Relaxed structures from a DFT study of S on Te's site at the Te core of the 30° Shockley partial in ZnTe (F-43m)

They can include metastable forms and reference structures, such as a clean host or a free molecule. Learned potentials proposed many of the starting structures, and made any amorphous part.

The defect in the dipole's cell (STe287Zn288, charge +1, net moment 1 μB), relaxed in r2SCAN:
576
Lattice="23.1802 -21.2111 1.0321 21.8721 21.2111 -1.1864 0 0 17.2967" pbc="T T T"
Te 11.878 10.112 -0.565
Zn 14.385 10.987 -0.451
Zn 29.396 11.084 -0.525
Te 29.409 13.711 -0.486
Te 16.909 6.552 -0.39
Zn 19.404 7.455 -0.35
Zn 26.926 7.532 -0.41
Te 19.404 10.112 -0.38
Te 26.913 10.167 -0.429
Zn 21.9 11.01 -0.375
Te 14.416 13.658 -0.442
Te 21.922 13.661 -0.35
Zn 16.929 14.532 -0.364
Zn 24.419 14.562 -0.381
Zn 24.512 3.98 -0.265
Te 24.452 6.621 -0.348
Te 24.467 17.207 -0.305
Zn 19.512 18.092 -0.258
Te 27.23 -0.454 -0.057
Zn 22.221 0.438 -0.076
Zn 29.662 0.504 -0.074
Zn 14.525 0.257 -0.008
Zn 19.893 -3.099 0.102
Zn 27.427 -3.107 0.15
S 12.421 -0.64 0.073
Te 17.419 -3.981 0.162
Te 15.005 -7.506 0.35
Te 32.582 -3.914 0.28
Zn 32.565 -6.61 0.375
Zn 12.482 -2.914 0.376
Zn 10.035 -6.598 0.59
Te 10.04 -3.983 0.648
Te 40.171 -4.018 0.746
Zn 35.123 -3.14 0.652
Zn 5.094 -3.094 0.819
Te 35.363 -0.45 0.949
Te 42.838 -0.46 0.917
Te 5.205 -0.445 0.951
Zn 2.754 0.462 1.038
Zn 40.374 0.453 0.965
Te 40.557 3.098 1.18
Zn 5.52 3.975 1.278
Zn 35.691 4.101 1.332
Te 35.675 6.711 1.404
Zn 33.168 0.731 1.544
Te 10.71 2.914 1.525
Zn 8.107 7.466 1.481
Te 33.18 3.29 1.598
Zn 30.651 7.586 1.61
Te 30.649 10.205 1.621
Zn 13.166 3.901 1.706
Te 13.15 6.566 1.667
Te 28.19 6.65 1.747
Te 15.649 10.114 1.72
Zn 25.652 11.04 1.74
Zn 28.157 14.58 1.689
Zn 11.256 0.227 1.837
Zn 28.221 4.019 1.823
Te 20.693 6.603 1.82
Zn 15.652 7.45 1.754
Zn 23.18 7.496 1.81
Te 23.163 10.14 1.785
Zn 18.152 10.998 1.776
Te 18.178 13.656 1.798
Te 25.663 13.68 1.769
Zn 20.683 14.548 1.817
Te 18.27 3.065 1.872
Te 25.776 3.086 1.907
Zn 20.754 3.956 1.899
Te 20.742 17.2 1.894
Zn 23.251 18.107 1.872
Te 16.012 -0.481 2.115
Te 23.49 -0.453 2.105
Te 30.964 -0.44 2.116
Zn 18.466 0.426 2.072
Zn 25.955 0.447 2.086
Te 26.162 -18.102 2.284
Zn 21.192 -17.209 2.313
Te 21.166 -3.976 2.275
Te 28.731 -3.97 2.339
Zn 16.167 -3.108 2.337
Zn 23.651 -3.098 2.263
Te 21.253 -14.565 2.391
Te 28.757 -14.578 2.405
Zn 23.76 -13.68 2.375
Te 23.775 -11.029 2.397
Zn 26.281 -10.157 2.418
Zn 18.782 -10.137 2.432
Te 18.747 -7.499 2.409
Te 26.268 -7.499 2.382
Zn 21.237 -6.62 2.362
Zn 28.774 -6.64 2.435
Zn 31.239 -3.119 2.389
Zn 16.307 -13.64 2.477
Te 31.302 -11.071 2.506
Te 16.285 -11.013 2.512
Zn 13.754 -6.639 2.522
Te 13.713 -4.019 2.464
Zn 33.808 -10.194 2.61
Te 33.824 -7.51 2.561
Zn 11.278 -10.148 2.675
Te 11.271 -7.529 2.717
Zn 36.344 -6.674 2.746
Te 36.397 -3.999 2.816
Zn 8.807 -3.098 2.84
Zn 38.935 -3.13 2.912
Te 6.313 -3.999 2.956
Te 8.905 -0.468 3
Te 39.099 -0.465 3.108
Zn 6.468 0.479 3.098
Zn 36.668 0.506 3.135
Zn 44.104 0.452 3.093
Te 1.523 -0.449 3.201
Te 6.788 3.104 3.44
Zn 39.357 4.019 3.356
Te 36.85 3.128 3.467
Zn 9.379 3.893 3.594
Zn 34.425 7.581 3.589
Te 9.361 6.567 3.654
Zn 31.883 4.13 3.78
Te 31.922 6.733 3.756
Zn 11.872 7.439 3.807
Te 11.882 10.119 3.76
Zn 29.387 11.065 3.798
Te 29.39 13.689 3.837
Te 14.508 3.052 3.922
Te 16.932 6.597 3.936
Zn 26.922 7.524 3.914
Te 19.413 10.131 3.944
Te 26.905 10.158 3.894
Zn 14.389 10.99 3.873
Zn 21.91 11.021 3.949
Te 14.418 13.659 3.882
Zn 24.427 14.567 3.942
Te 29.486 3.123 3.991
Zn 16.994 3.945 4.016
Te 24.447 6.617 3.975
Zn 19.428 7.479 3.975
Te 21.928 13.67 3.973
Zn 16.931 14.532 3.96
Te 24.477 17.214 4.019
Te 22.036 3.077 4.079
Zn 24.507 3.976 4.058
Zn 19.511 18.091 4.065
Zn 22.212 0.436 4.247
Te 12.382 -0.521 4.251
Te 19.742 -0.454 4.258
Te 27.232 -0.454 4.269
Zn 14.806 0.43 4.276
Zn 29.664 0.504 4.251
Te 24.933 -3.975 4.443
Zn 19.901 -3.095 4.43
Te 22.416 -18.109 4.465
Zn 24.934 -17.215 4.454
Te 25.001 -14.564 4.534
Te 22.499 -7.499 4.529
Zn 24.995 -6.628 4.533
Te 17.43 -3.99 4.497
Zn 27.427 -3.106 4.474
Te 17.52 -14.556 4.625
Zn 20.022 -13.67 4.561
Zn 27.52 -13.697 4.57
Te 20.024 -11.027 4.589
Te 27.539 -11.036 4.586
Zn 22.523 -10.148 4.558
Te 30.058 -7.505 4.613
Zn 17.49 -6.626 4.577
Te 32.581 -3.917 4.603
Zn 12.472 -3.126 4.626
Zn 30.057 -10.184 4.662
Zn 15.034 -10.139 4.688
Te 15.005 -7.512 4.681
Zn 32.564 -6.614 4.698
Te 12.536 -11.011 4.821
Zn 10.022 -6.669 4.899
Te 10.017 -4.053 4.958
Zn 35.122 -3.142 4.975
Te 40.171 -4.018 5.07
Zn 5.108 -3.094 5.137
Te 42.832 -0.461 5.235
Te 35.363 -0.451 5.273
Te 5.278 -0.444 5.292
Zn 10.114 0.36 5.274
Zn 40.369 0.455 5.286
Zn 2.798 0.456 5.373
Te 40.555 3.099 5.503
Zn 5.543 3.969 5.612
Zn 35.691 4.1 5.656
Te 35.675 6.71 5.729
Te 10.595 2.98 5.787
Zn 8.125 7.436 5.827
Zn 33.168 0.731 5.869
Te 33.18 3.29 5.923
Zn 30.65 7.583 5.935
Te 30.648 10.201 5.945
Zn 13.144 3.838 6.028
Te 13.128 6.53 5.992
Te 15.643 10.104 6.045
Zn 28.149 14.565 6.018
Zn 28.22 4.017 6.147
Te 20.698 6.605 6.146
Te 28.188 6.648 6.071
Zn 15.631 7.436 6.081
Zn 23.184 7.496 6.136
Te 23.162 10.139 6.109
Zn 18.147 10.993 6.102
Zn 25.651 11.034 6.065
Te 18.176 13.653 6.122
Te 25.656 13.674 6.095
Zn 20.682 14.545 6.141
Te 18.283 3.071 6.205
Te 25.774 3.085 6.23
Zn 20.766 3.959 6.229
Te 20.74 17.198 6.216
Zn 23.249 18.104 6.196
Te 23.487 -0.453 6.428
Te 30.965 -0.441 6.441
Zn 18.489 0.432 6.412
Zn 25.953 0.447 6.41
Te 16.026 -0.47 6.461
Te 26.182 -18.106 6.609
Zn 21.19 -17.209 6.635
Te 21.169 -3.976 6.602
Zn 16.154 -3.113 6.647
Zn 23.653 -3.098 6.59
Te 21.251 -14.564 6.714
Te 28.767 -14.586 6.737
Zn 23.758 -13.678 6.697
Te 23.774 -11.028 6.72
Zn 26.279 -10.156 6.739
Te 18.748 -7.501 6.738
Te 26.268 -7.498 6.704
Zn 21.238 -6.621 6.688
Te 28.731 -3.969 6.662
Zn 31.24 -3.12 6.713
Zn 16.307 -13.643 6.803
Te 31.308 -11.09 6.838
Te 16.286 -11.016 6.839
Zn 18.782 -10.139 6.759
Zn 28.774 -6.638 6.755
Te 13.693 -4.012 6.806
Zn 33.807 -10.193 6.935
Te 33.824 -7.51 6.885
Zn 13.749 -6.635 6.851
Zn 11.277 -10.147 7.003
Te 11.263 -7.527 7.05
Zn 36.344 -6.673 7.069
Te 36.397 -3.999 7.14
Zn 8.797 -3.15 7.135
Zn 38.935 -3.129 7.235
Te 6.299 -4.013 7.284
Te 8.959 -0.561 7.39
Te 39.099 -0.465 7.431
Zn 44.095 0.454 7.405
Te 1.512 -0.45 7.507
Zn 6.518 0.434 7.507
Zn 36.668 0.507 7.459
Zn 39.357 4.02 7.682
Te 6.786 3.07 7.789
Te 36.851 3.128 7.792
Zn 34.425 7.579 7.913
Zn 9.372 3.805 7.976
Te 9.37 6.512 8.008
Zn 31.882 4.128 8.104
Te 31.921 6.732 8.081
Zn 11.868 7.434 8.132
Te 11.879 10.114 8.082
Zn 29.385 11.056 8.123
Zn 26.922 7.521 8.239
Te 26.902 10.155 8.22
Zn 14.387 10.99 8.196
Te 14.417 13.659 8.205
Te 29.381 13.68 8.165
Te 14.471 3.033 8.254
Te 29.484 3.122 8.315
Zn 16.969 3.928 8.336
Te 16.923 6.585 8.258
Te 24.448 6.616 8.301
Zn 19.421 7.471 8.298
Te 19.409 10.124 8.268
Zn 21.906 11.015 8.274
Te 21.923 13.665 8.298
Zn 16.931 14.533 8.284
Zn 24.421 14.561 8.269
Te 24.466 17.207 8.344
Te 22.041 3.077 8.407
Zn 24.51 3.976 8.384
Zn 19.512 18.093 8.388
Te 12.237 -0.571 8.587
Te 19.749 -0.455 8.592
Te 27.229 -0.455 8.595
Zn 14.685 0.392 8.568
Zn 22.22 0.437 8.576
Zn 29.661 0.503 8.576
Te 22.415 -18.109 8.785
Zn 24.933 -17.214 8.772
Te 17.421 -3.983 8.817
Te 24.934 -3.976 8.769
Zn 19.897 -3.098 8.753
Zn 27.428 -3.107 8.799
Te 24.999 -14.564 8.853
Zn 20.023 -13.671 8.886
Zn 27.514 -13.69 8.888
Te 20.024 -11.028 8.915
Te 27.539 -11.031 8.906
Zn 22.524 -10.148 8.884
Te 22.499 -7.5 8.855
Te 30.058 -7.497 8.933
Zn 17.487 -6.622 8.902
Zn 24.997 -6.629 8.857
Te 32.582 -3.916 8.927
Te 17.52 -14.554 8.952
Zn 30.054 -10.171 8.975
Zn 15.034 -10.14 9.013
Te 15.002 -7.512 9.008
Zn 32.566 -6.612 9.022
Zn 12.441 -3.133 9
Te 12.536 -11.013 9.146
Zn 10.004 -6.665 9.236
Te 9.979 -4.051 9.308
Zn 35.123 -3.141 9.299
Te 40.171 -4.017 9.393
Zn 5.094 -3.103 9.474
Te 5.209 -0.451 9.617
Te 35.363 -0.45 9.597
Te 42.836 -0.459 9.557
Zn 40.372 0.453 9.609
Zn 2.749 0.464 9.684
Te 40.558 3.098 9.826
Zn 5.518 3.98 9.938
Zn 35.69 4.102 9.981
Te 35.675 6.712 10.055
Zn 8.107 7.473 10.126
Zn 33.168 0.732 10.193
Te 10.689 2.989 10.22
Te 33.18 3.29 10.247
Te 13.153 6.582 10.321
Zn 30.65 7.582 10.26
Te 30.647 10.2 10.271
Zn 28.148 14.571 10.345
Zn 13.173 3.917 10.378
Te 28.188 6.647 10.397
Zn 15.656 7.461 10.408
Te 15.651 10.122 10.37
Te 23.161 10.138 10.434
Zn 18.154 11.002 10.426
Zn 25.65 11.036 10.391
Te 18.178 13.659 10.447
Te 25.656 13.675 10.421
Te 18.271 3.07 10.525
Zn 28.22 4.017 10.472
Te 20.693 6.603 10.47
Zn 23.181 7.494 10.461
Zn 20.683 14.549 10.467
Te 20.739 17.201 10.541
Zn 23.246 18.108 10.524
Te 25.774 3.084 10.557
Zn 20.757 3.955 10.551
Zn 11.153 0.355 10.732
Zn 18.456 0.428 10.723
Zn 25.951 0.446 10.737
Te 15.981 -0.467 10.764
Te 23.484 -0.453 10.758
Te 30.965 -0.44 10.765
Te 26.163 -18.102 10.932
Te 21.165 -3.975 10.926
Zn 23.65 -3.098 10.913
Zn 21.194 -17.209 10.959
Te 21.254 -14.565 11.038
Zn 23.761 -13.681 11.021
Te 23.777 -11.03 11.044
Te 26.27 -7.5 11.029
Zn 21.236 -6.62 11.013
Te 28.733 -3.972 10.987
Zn 16.153 -3.103 10.972
Zn 31.24 -3.119 11.038
Te 28.757 -14.575 11.052
Zn 16.305 -13.637 11.129
Zn 26.283 -10.158 11.064
Zn 18.78 -10.137 11.082
Te 18.745 -7.498 11.062
Zn 28.776 -6.642 11.081
Te 13.698 -4.024 11.137
Te 31.303 -11.066 11.151
Te 16.282 -11.008 11.169
Te 33.825 -7.509 11.209
Zn 13.747 -6.648 11.183
Zn 11.275 -10.151 11.328
Zn 33.81 -10.193 11.259
Te 11.261 -7.531 11.374
Zn 36.345 -6.673 11.394
Te 36.397 -3.998 11.464
Zn 8.789 -3.108 11.516
Te 6.298 -4.008 11.613
Zn 38.935 -3.13 11.56
Te 8.846 -0.483 11.74
Zn 44.093 0.453 11.734
Te 39.1 -0.465 11.754
Te 1.508 -0.447 11.84
Zn 6.431 0.495 11.79
Zn 36.669 0.506 11.782
Zn 39.358 4.018 12.003
Te 6.774 3.117 12.101
Te 36.851 3.127 12.114
Zn 34.426 7.584 12.239
Zn 9.35 3.948 12.28
Te 9.351 6.606 12.315
Zn 31.884 4.131 12.43
Te 31.922 6.735 12.407
Te 11.883 10.125 12.412
Zn 29.387 11.066 12.448
Zn 11.874 7.445 12.466
Te 26.905 10.158 12.545
Zn 14.39 10.993 12.525
Te 14.418 13.661 12.532
Te 29.388 13.691 12.489
Te 14.503 3.059 12.584
Te 29.486 3.124 12.64
Te 16.931 6.599 12.587
Te 24.446 6.615 12.625
Zn 19.427 7.479 12.626
Zn 26.921 7.523 12.563
Te 19.412 10.13 12.593
Zn 21.909 11.019 12.599
Te 21.924 13.668 12.623
Zn 16.931 14.533 12.61
Zn 24.422 14.566 12.595
Te 22.033 3.076 12.731
Zn 16.991 3.948 12.671
Zn 24.505 3.974 12.708
Te 24.466 17.211 12.669
Zn 19.51 18.092 12.714
Te 19.717 -0.452 12.916
Te 27.232 -0.455 12.917
Zn 22.195 0.435 12.898
Zn 29.664 0.505 12.9
Te 12.359 -0.486 13.007
Zn 14.795 0.438 12.951
Te 22.413 -18.109 13.112
Zn 24.931 -17.213 13.106
Te 17.416 -3.981 13.137
Te 24.934 -3.976 13.091
Zn 19.891 -3.092 13.076
Zn 27.428 -3.107 13.122
Te 25.001 -14.563 13.18
Zn 20.023 -13.67 13.209
Zn 27.52 -13.695 13.219
Te 20.026 -11.028 13.237
Te 27.54 -11.034 13.233
Zn 22.525 -10.148 13.206
Te 22.5 -7.5 13.177
Zn 17.483 -6.619 13.224
Zn 24.997 -6.629 13.18
Te 17.521 -14.556 13.273
Zn 30.057 -10.181 13.31
Zn 15.03 -10.125 13.345
Te 14.995 -7.494 13.35
Te 30.059 -7.503 13.261
Zn 32.565 -6.613 13.347
Te 32.583 -3.916 13.252
Zn 12.443 -3.102 13.293
Te 12.535 -11.007 13.474
Zn 10.014 -6.651 13.558
Te 9.998 -4.035 13.635
Zn 35.124 -3.141 13.624
Te 40.17 -4.018 13.719
Zn 5.095 -3.09 13.798
Te 35.365 -0.45 13.922
Te 42.831 -0.46 13.883
Te 5.219 -0.444 13.944
Zn 40.368 0.454 13.933
Zn 2.764 0.461 14.02
Zn 10.062 0.343 14.064
Te 40.555 3.098 14.151
Zn 5.531 3.976 14.279
Zn 35.692 4.1 14.304
Te 10.574 2.991 14.437
Te 35.677 6.71 14.377
Zn 33.17 0.731 14.518
Zn 8.114 7.453 14.492
Te 33.181 3.29 14.571
Te 13.125 6.52 14.645
Zn 30.651 7.59 14.584
Te 30.651 10.209 14.595
Zn 13.125 3.822 14.699
Te 28.19 6.651 14.721
Zn 15.625 7.428 14.736
Te 15.641 10.099 14.696
Zn 25.651 11.038 14.715
Te 25.66 13.676 14.745
Zn 28.151 14.58 14.67
Zn 28.22 4.02 14.795
Te 20.695 6.602 14.795
Zn 23.182 7.495 14.786
Te 23.162 10.139 14.759
Zn 18.144 10.989 14.753
Te 18.174 13.649 14.772
Zn 20.678 14.544 14.791
Zn 23.243 18.105 14.847
Te 18.275 3.066 14.856
Te 25.775 3.086 14.879
Zn 20.758 3.956 14.881
Te 20.736 17.196 14.866
Te 15.984 -0.464 15.149
Te 23.485 -0.453 15.072
Te 30.966 -0.44 15.089
Zn 18.451 0.425 15.078
Zn 25.951 0.447 15.056
Te 21.165 -3.976 15.245
Zn 23.65 -3.098 15.236
Te 26.17 -18.102 15.261
Zn 21.189 -17.208 15.283
Zn 23.759 -13.678 15.345
Zn 21.237 -6.62 15.333
Te 28.732 -3.969 15.31
Zn 16.145 -3.1 15.288
Te 21.252 -14.564 15.362
Te 28.761 -14.578 15.388
Te 23.775 -11.028 15.368
Zn 26.281 -10.156 15.388
Zn 18.783 -10.136 15.405
Te 18.747 -7.498 15.382
Te 26.269 -7.498 15.352
Zn 28.774 -6.638 15.403
Zn 31.24 -3.119 15.361
Zn 16.308 -13.643 15.45
Te 31.304 -11.077 15.492
Te 16.288 -11.015 15.486
Te 33.824 -7.507 15.535
Zn 13.734 -6.581 15.517
Te 13.673 -3.951 15.48
Zn 33.807 -10.19 15.587
Zn 11.278 -10.133 15.654
Te 11.265 -7.511 15.702
Zn 36.344 -6.671 15.719
Te 36.397 -3.997 15.789
Zn 8.782 -3.054 15.812
Te 6.305 -4.004 15.933
Zn 38.936 -3.129 15.885
Te 39.102 -0.464 16.082
Zn 6.556 0.39 16.104
Zn 36.67 0.506 16.108
Zn 44.087 0.454 16.058
Te 1.499 -0.45 16.163
Te 8.968 -0.503 16.216
Zn 39.358 4.018 16.329
Te 6.774 3.057 16.435
Te 36.851 3.128 16.44
Zn 9.355 3.799 16.627
Zn 34.426 7.581 16.56
Te 9.365 6.511 16.659
Te 31.922 6.734 16.729
Zn 31.883 4.13 16.752
Zn 11.862 7.43 16.78
Te 14.438 2.945 16.904
Te 29.485 3.124 16.963
Zn 16.925 3.882 16.983
Te 22.043 3.078 17.055
Te 19.754 -0.456 17.236
Te 22.41 -18.108 17.435
Zn 24.927 -17.212 17.424
Te 24.933 -3.976 17.414
Te 24.996 -14.561 17.504
Zn 20.024 -13.671 17.534
Zn 27.511 -13.688 17.542
Zn 22.525 -10.148 17.531
Te 22.499 -7.499 17.501
Zn 17.489 -6.616 17.546
Zn 24.997 -6.629 17.505
Te 17.522 -14.556 17.598
Te 20.026 -11.028 17.561
Te 27.537 -11.028 17.557
Zn 30.051 -10.167 17.631
Te 30.057 -7.494 17.584
Zn 15.034 -10.135 17.656
Te 12.538 -11.011 17.791
